formula & space group & system & theory & remark & result \\
\hline
In2 Mo1 O6 & No. 136 & native oxygen interstitial & HSE06 & further charges may be stable & transition level (0/2−) above Ev 2.23 eV; transition level (0/2−) below Ec 0.09 eV \\
Al2Se3 & Cc & Se on Al's site, site 4a at 0 0.07 0 & HSE06 & further charges may be stable & acceptor level (0/1−) above Ev 0.62 eV; acceptor level (0/1−) below Ec 2.27 eV; transition level (1−/3−) above Ev 1.87 eV; transition level (1−/3−) below Ec 1.02 eV \\
Cd1 Hg2 Mg1 Te4 & No. 121 & cadmium vacancy defect & r²SCAN+rVV10 with HSE06 band edges & - & transition level (2+/0) above Ev 0.08 eV; transition level (2+/0) below Ec 1.03 eV; transition level (0/2−) above Ev 0.42 eV; transition level (0/2−) below Ec 0.70 eV \\
C & Fd-3m & Pd on C's site & HSE06 & - & double donor level (2+/1+) above Ev 1.03 eV; double donor level (2+/1+) below Ec 4.27 eV; donor level (1+/0) above Ev 2.30 eV; donor level (1+/0) below Ec 3.01 eV; acceptor level (0/1−) above Ev 3.68 eV; acceptor level (0/1−) below Ec 1.63 eV \\
Br1 Mo1 Nd1 O4 & No. 2 & neodymium-on-molybdenum antisite defect, 2i site at (0.27, 0.59, 0.63) & HSE06 & 4f levels left out & transition level (1−/3−) above Ev 1.56 eV; transition level (1−/3−) below Ec 1.50 eV \\
Bi2 Mg1 O4 & No. 12 & native oxygen interstitial & r²SCAN with HSE06 band edges & - & transition level (4+/3+) above Ev 0.46 eV; transition level (4+/3+) below Ec 2.76 eV; triple donor level (3+/2+) above Ev 0.51 eV; triple donor level (3+/2+) below Ec 2.72 eV; transition level (2+/0) above Ev 1.02 eV; transition level (2+/0) below Ec 2.21 eV \\
Ag1 La3 Se7 Si1 & No. 173 & magnesium at the lanthanum position & r²SCAN with HSE06 band edges & further charges may be stable & transition level (1+/1−) above Ev 0.16 eV; transition level (1+/1−) below Ec 2.20 eV \\
wurtzite aluminium nitride & No. 186 & gallium at the aluminum position adjacent to a native nitrogen interstitial & HSE06 & - & triple donor level (3+/2+) above Ev 0.21 eV; triple donor level (3+/2+) below Ec 5.39 eV; double donor level (2+/1+) above Ev 0.71 eV; double donor level (2+/1+) below Ec 4.88 eV; donor level (1+/0) above Ev 2.29 eV; donor level (1+/0) below Ec 3.31 eV \\
ilmenite-type zinc metagermanate & No. 148 & zinc-on-germanium antisite defect & r²SCAN with HSE06 band edges & - & double acceptor level (1−/2−) above Ev 2.25 eV; double acceptor level (1−/2−) below Ec 2.17 eV \\
MgCdTe2 & P3m1 & N on Te's site, site 1b at 1/3 2/3 0.12 & r²SCAN+rVV10 with HSE06 band edges & - & acceptor level (0/1−) above Ev 0.15 eV; acceptor level (0/1−) below Ec 2.07 eV \\
monoclinic zirconium(IV) oxide & - & carbon at the oxygen position adjacent to an oxygen vacancy defect & r²SCAN & C_O–v_O(+6) may not be converged & transition level (6+/0) above Ev 1.82 eV \\
Mg1 O5 Te2 & No. 60 & nitrogen at the oxygen position, Wyckoff position 4c at (0, 0.44, 0.25) & r²SCAN with HSE06 band edges & further charges may be stable & acceptor level (0/1−) above Ev 0.57 eV; acceptor level (0/1−) below Ec 2.80 eV \\